## MoS8TiV2 in Pmm2, vanadium-site Cd (site 2 of 2), 1 in 4
r²SCAN+D3(BJ) results
density of states within about 0.4 eV of the Fermi level: 0.419 states/eV per atom
spin polarisation near the Fermi level: 42.80 %
net spin moment of the cell: 5.28 μB
largest spin moment on one atom: 0.996 μB

## GaIn6N7 in Imm2, neutral Ga self-interstitial, 28-atom cell, from the pure elements
r²SCAN results
formation energy: 4.38 eV